- amorphous oxide of Ga and Zn in the atomic ratio 1:5, O atom (neighbours Ga at 1.89 Å (which has 4 O), Zn at 1.96 Å (4 O), Zn at 2.08 Å (5 O), Zn at 2.23 Å (4 O)), defect-free, quenched sample 3, 1 eV broadening, energy scale calibrated to ZnO's measured peak: LAK with a full core hole on r2SCAN geometries (remark: not checked against measurements; a learned potential made the glass) O K-edge XAS peak cross-section (1st of 2 peaks) 1.29 Mb, X-ray absorption cross-section σ at the 2nd of 2 O K-edge peaks 0.42 Mb
- InGaZnO4 (amorphous, low density, 5.24 g/cm³), O atom (neighbours Ga at 1.86 Å (which has 4 O), Zn at 1.99 Å (5 O), Zn at 2.06 Å (5 O), In at 2.34 Å (6 O)), defect-free, quenched sample 5, 1 eV broadening, energy scale calibrated to ZnO's measured peak: r2SCAN with half a core hole (remark: not checked against measurements; a learned potential made the glass) O K-edge XAS peak cross-section (1st of 2 peaks) 1.17 Mb, X-ray absorption cross-section σ at the 2nd of 2 O K-edge peaks 1.11 Mb